Simulation summary

At the HSE06 + SOC level, electrons in GaAlS3 (space group Cc) shows a maximum power factor per unit relaxation time (PF/τ) at room temperature of 18 ×10¹⁰ W/(m K² s), a maximum power factor per unit relaxation time (PF/τ) at 600 K of 36 ×10¹⁰ W/(m K² s) and a maximum power factor per unit relaxation time (PF/τ) at 900 K of 52 ×10¹⁰ W/(m K² s).